Calculated properties

Crystal & Space group & Case & Method & Remark & Result \\
\hline
dimerized Si$_{0.5}$Ge$_{0.5}$(100)-(2×1) with all dimer atoms singly capped by hydrogen & - & etch step (*Si)SiH3 + *Ge-H → *Si-*Ge + SiH4(g) (SiH4 leaving, with a neighbour's H; once the site has reacted with 2 H2), before its 2.35 Å bond breaks, the reacting Si has bonded neighbors H at 1.48, 1.49, 1.49 Å and Si at 2.35 Å, simulation cell area 1.22 nm² & HSE06-D3(BJ)//r2SCAN+rVV10 with a ωB97M-V cluster correction & r2SCAN+rVV10 missed its lab check on desorption; may include the relief of strain in an etched pit; one random arrangement of the alloy & rxn energy (to sep. products) 2.17 eV \\
a Ge vacancy near the interface of SiO2 on Si0.75Ge0.25(110) strained to Si & - & 8.7 Å into the Si0.75Ge0.25 from interface 1, at a site bonded to 2 Ge + 2 Si & HSE06 & one site in one model; one charge is only metastable; this method missed its lab check & (+1/0) charge transition level above the a-SiO$_{2}$ VBM 3.65 eV; separation between the amorphous SiO$_{2}$ conduction-band edge and the +1/0 trap level, E$_{C}$ − E$_{t}$ 3.82 eV; defect transition level (-2/-3) above E$_{V}$ of Si$_{0.75}$Ge$_{0.25}$ 1.21 eV; energy from the -2/-3 defect transition level up to the Si$_{0.75}$Ge$_{0.25}$ CBM -0.31 eV; (-2/-3) charge transition level above the a-SiO$_{2}$ VBM 5.04 eV; separation between the amorphous SiO$_{2}$ conduction-band edge and the -2/-3 trap level, E$_{C}$ − E$_{t}$ 2.44 eV \\
hydroxyl-terminated bixbyite In$_{2}$O$_{3}$(111) with 3.4 bridging OH groups per square nanometer & - & surface In atom (bonded to 5 O, and to N of the adsorbate; 1.7 Å below the adsorbate-free surface's top heavy atom; one of 3 alike) beside the adsorbed product of the step OH* + N2H4 → NHNH2* + H2O, surface coverage 0.56 nm⁻² & HSE06 ΔSCF on r2SCAN+rVV10 geometries & the product may have lower forms & In 3d5/2 core-level shift with respect to the substrate line 0.33 eV \\
uncovered (110) face of molybdenum & - & reacted NiCp2 (split into C10H9Ni (on Mo) and H (on Mo)), surface coverage 0.89 nm⁻² & r2SCAN on r2SCAN+rVV10 geometries & other products may be lower & post-adsorption work function φ 3.66 eV \\
Si(OSiH$_{3}$)(SiH$_{3}$)$_{2}$-H + H$_{2}$O$_{2}$ + HCl reaction in water oxidizing the Si-H bond (cluster model of silicon's native oxide) & - & multi-step oxidation pathway, 3 extra explicit waters, 1 mol L⁻¹ pre-associated etchant & LC-ωPBE-D3(BJ)/SMD//B3LYP-D4 & this method missed its lab check & largest free energy barrier at 25 °C measured from the reactants or any preceding minimum 128.0 kJ/mol; log10 of the Eyring rate constant per bond (s⁻¹) at 25 °C and 1 M preassociated etchant -9.6 \\
α-Al2O3 & R-3c & Y on Al's site next to Zn on Al's site, charge -1, atom: Y with 6 O at 2.04 to 2.33 Å, part of the defect & HSE06 ΔSCF on r2SCAN geometries & such values missed their lab check, which had only other elements & ΔE$_{B}$(Y 3d) relative to Y_Al (q = 0) -0.53 eV \\
amorphous In-Ga-Zn oxide (In:Ga:Zn = 5:1:6) & - & O atom (neighbours Zn at 1.93 Å (which has 4 O), Zn at 2.10 Å (4 O), In at 2.13 Å (5 O), In at 2.42 Å (4 O); 3.05 Å from the defect) at an O vacancy with one H 2.5 Å away (charge -1; as H on metal; the missing O was bonded to 2 In and 2 Zn; the metals nearest to the vacant site are In at 1.6 Å, In at 1.9 Å, In at 2.5 Å, Zn at 2.5 Å and Zn at 2.8 Å) & r²SCAN & not checked against measurements; a learned potential made the glass; it may ionize in a larger cell; metals trap two of the electrons, and in HSE06 such forms are almost never as stable as charge +1; includes a lasting rearrangement of the glass; without the cell's charged background, about 0.2 eV higher per unit of positive charge; with the core hole its sign may differ & O 1s XPS binding energy shift (initial-state approximation) referenced to the mean of all O sites in the defect-free film -0.22 eV; initial-state O 1s core-level binding energy shift relative to the same atom in the defect-free structure -0.64 eV \\
one N atom on free-standing monolayer h-BN with a 21.8° tilt boundary of pentagons and heptagons, with B-B bonds & - & the relaxed defect's two sides differ, and one is called the upper, at the transition state for passing through & rev-vdW-DF2 on r2SCAN+rVV10 geometries & bonds of the sheet break open; changing places with one of the sheet's atoms may be far easier & total magnetization 1 Bohr magnetons \\
reaction Ru(dmbd)(CO)3* → Ru(dmbd)(CO)2* + CO* on Ru(10-15) precovered with 11.8 H per nm² & - & 1.69 nm² cell, dmbd: 2,3-dimethylbutadiene & harmonic transition-state theory on rev-vdW-DF2 & this method missed its lab check on clean surfaces' barriers; an adsorbed state may be short-lived; it may split as it lands; may be too fast, as any rise to the separated fragments isn't counted & base-10 logarithm of the forward reaction rate constant in s⁻¹ at 200 °C 10.1; base-10 logarithm of the forward reaction rate constant in s⁻¹ at 300 °C 10.5; base-10 logarithm of the forward reaction rate constant in s⁻¹ at 400 °C 10.7 \\
monoclinic HfO2 & P21/c & Mg on Hf's site, charge +1, 1 unpaired electron & HSE06 & - & 4th shortest Mg–O interatomic distance 2.07 Å; Mg–O stretching force constant for the 4th nearest O atom 1.9 eV/Å²; 5th shortest Mg–O interatomic distance 2.17 Å; Mg–O stretching force constant for the 5th nearest O atom 0.0 eV/Å²; 6th shortest Mg–O interatomic distance 2.22 Å; Mg–O stretching force constant for the 6th nearest O atom -0.7 eV/Å² \\
amorphous In-Ga-Zn oxide (In:Ga:Zn = 2:1:3) & - & In atom (bonded to 5 O; 2.79 Å from the defect) at interstitial H (charge -1; as a hydroxyl; nearest metals Ga at 2.3 Å, Zn at 2.6 Å, Ga at 2.6 Å, In at 2.8 Å and In at 2.8 Å) & r²SCAN & such values missed their lab check, which had only other elements; a learned potential made the glass; metals trap two of the electrons, and in HSE06 such forms are almost never as stable as charge +1; includes a lasting rearrangement of the glass & ¹¹⁵In NQCC (C_Q) 210 MHz; asymmetry η$_{Q}$ of the quadrupole coupling tensor 0.69 \\
(10-14)-oriented MgCl$_{2}$ surface & - & ligand transfer Cl* + Hdmae → dmae* + HCl (dmae = 2-dimethylaminoethoxide), which hands dmae to a top Mg atom (originally bonded to 5 Cl), in-plane supercell area: 1.56 nm2 & rev-vdW-DF2//r2SCAN+rVV10 & not checked against measurements & E$_{ads}$ before reaction (negative = bound) -1.32 eV; ΔE from separated reactants to adsorbed products, prior to desorption -0.66 eV; energy of reaction from isolated reactants to desorbed products, with the surface in its most stable structure found -0.67 eV \\
α-cristobalite SiO2(101) with 4.9 single silanols per nm² & - & band of the bend of OH bonded to Si (mixed with the Si-O stretch of OH bonded to Si; the lower in wavenumber of 2 such; 3 modes per cell) at the reacting site before the step O-MoOCl3* + H → O-MoOCl2* + HCl (earlier: MoOCl4 binds at O-H and loses Cl as HCl), 1.6 nm² cell & rev-vdW-DF2 & such values missed their lab check in r2SCAN+rVV10 & intensity-weighted average harmonic wavenumber 862 1/cm \\
SiH2Cl adsorbed on Si-terminated CoSi2(111) precovered with 3.4 (EtCp) per nm² & - & 1.49 nm² cell & rev-vdW-DF2 & this method missed its lab check on clean surfaces; the layer has a lower arrangement that the search missed; the clean surface's cell may differ in width & change in adsorption energy relative to the clean surface (positive = weaker binding) 0.82 eV \\
beta-silicon nitride & - & $\mathrm{Sr_{Si}}$ center, charge state -2, off-site Sr (interstitial–vacancy-like), free-carrier scattering neglected, defect concentration 1×10²⁰ cm⁻³ & r2SCAN + T-matrix and Boltzmann transport & this method missed its lab check on dopants that give free carriers; this method makes the pure crystal's conductivity far too high & average inverse relaxation time for phonon-defect scattering at 2 THz (mass term only) 0.69 ns⁻¹; average inverse relaxation time for phonon-defect scattering at 3 THz (mass term only) 5.9 ns⁻¹; average inverse relaxation time for phonon-defect scattering at 4 THz (mass term only) 20 ns⁻¹; average inverse relaxation time for phonon-defect scattering at 6 THz (mass term only) 140 ns⁻¹; average inverse relaxation time for phonon-defect scattering at 8 THz (mass term only) 88 ns⁻¹; average inverse relaxation time for phonon-defect scattering at 12 THz (mass term only) 58 ns⁻¹ \\
amorphous indium zinc oxide with an atomic In:Zn ratio of 2:1 & - & Zn atom (bonded to 5 O; 3.82 Å from the defect) at an O vacancy holding one H (charge +1; as H on metal; the missing O was bonded to 3 In and 1 Zn; nearest metals In at 2.3 Å, In at 2.4 Å, In at 2.4 Å, Zn at 2.7 Å and In at 2.9 Å) & r²SCAN & not checked against measurements; a learned potential made the glass; the structure isn't a minimum in HSE06; includes a lasting rearrangement of the glass; without the cell's charged background, about 0.2 eV higher per unit of positive charge; with the core hole its sign may differ & Zn 1s XPS binding energy shift (initial-state approximation) referenced to the mean of all Zn sites in the defect-free film -0.41 eV; initial-state Zn 1s core-level binding energy shift relative to the same atom in the defect-free structure -0.17 eV \\
HZO & Pc & $\mathrm{Ti_{Hf}}$–$\mathrm{H_{i}}$ complex, polar orthorhombic phase, Hf and Zr in alternate (001) planes, charge 0, C1 symmetry, local vibrational mode: the highest of 3, mainly a stretch of O-H & HSE06 at r2SCAN's lattice & - & harm. freq. 3686 1/cm \\
AlEt3 adsorbed on W(110), with half a layer of O in threefold hollows (2×1) & - & molecularly adsorbed at 0.88 per nm² & vdW-DF2 & at best metastable, as a reacted form is lower in r2SCAN+rVV10 & length of the shortest adsorbate-to-surface Al-O bond 2.04 Å \\
thermal ALD of RhSi on Si-terminated MnP-type RhSi(011) (axes b < a < c) from Rh(Me-amd)(CO)2, then SiCl4, then H2 & - & doses: 10 Pa for 2 s then 100 Pa for 10 s then 100 Pa for 10 s, with 5 s purges, Me-amd: N,N'-dimethylacetamidinate & a mean-field microkinetic model on r2SCAN+rVV10//rev-vdW-DF2 (worse than guessing on published processes) & this model missed its lab check; growth from the precursor alone may be false; the precursor already loosens a ligand as it lands; the model has no sink for the precursor's carbon, so any that stays limits growth; unlimited, CVD-like growth from an endless supply of gas, off the film's composition, with solid C favoured & net growth per cycle (GPC) of Si at 300 °C 0.024 atoms/nm² \\
B4 zinc oxide & - & $\mathrm{Ag_{Zn}}$–$\mathrm{Mg_{Zn}}$ complex, charge +1, spin 1, about C1 symmetry, nucleus: Ag with 4 O at 2.08 to 2.13 Å, part of the defect and with the most spin & HSE06 & - & spin density integrated over the atom's Voronoi cell 0.605 electrons; integrated s spin density inside the atomic PAW sphere -0.013 electrons; N$_{p}$↑ − N$_{p}$↓ in the atom's PAW sphere 0.010 electrons; d-orbital spin population in the atom's PAW sphere 0.587 electrons; f-orbital spin population in the atom's PAW sphere 0.001 electrons \\
cubic yttrium oxide & Ia-3 & $\mathrm{F_{O}}$–$\mathrm{Zr_{Y}}$ complex, charge +1, spin 1/2, on the Y site with 6 O at a mean 2.28 Å, about C1 symmetry, nucleus: O with 1 Zr at 2.25 Å and 3 Y at 2.29 to 2.34 Å, 2.25 Å from the atom with the most spin & r2SCAN on HSE06 geometries & - & spin density integrated over the atom's Voronoi cell 0.017 electrons \\
zinc-blende gallium arsenide & F-43m & $\mathrm{Ga_{As}}$–$\mathrm{Ga_{As}}$ complex, charge -2, atom: Ga with 4 Ga at 2.37 to 2.50 Å, part of the defect & PBEsol ΔSCF on r2SCAN geometries & such values missed their lab check, which had only other elements; one k-point can split like atoms by about 0.3 eV; less sure, as charge may have moved towards the hole & Ga 2p core-level shift relative to the perfect crystal -1.48 eV \\
Ir(111) with a quarter monolayer of O adsorbed at fcc hollows in a (2×2) pattern & - & surface O atom (bonded to Ir, and to Mo of the adsorbate; 0.8 Å above the adsorbate-free surface's top heavy atom) beside intact adsorbed MoCl5, surface coverage 0.98 nm⁻² & RPBE ΔSCF on r2SCAN+rVV10 geometries & its lab check passed, but had no case like this; may be in another magnetic state; at best metastable, as a reacted form is lower; a bond of the surface opens & O 1s binding energy (referenced to the Fermi level, calibrated to one measured line) 530.28 eV \\
the aqueous cleavage of the Al-O bond of Al(OH)2(H2O)-OSi(OH)3 (a cluster model of a silicate of Al) by acid hydrolysis with H3O⁺ & - & 3 further explicit waters, etchant at 1 mol/L, hydrolysis & ωB97M-V/SMD//B3LYP-D4 & this method missed its lab check; includes the metal's uptake of water; the metal may hold too few waters; forms with a further bridge, which can be much lower, were left out & relative Gibbs energy of the pre-reactive complex (25 °C, separated reactants as zero) -24.9 kJ/mol; product-complex free energy at 25 °C, referenced to the free reactants 0.3 kJ/mol \\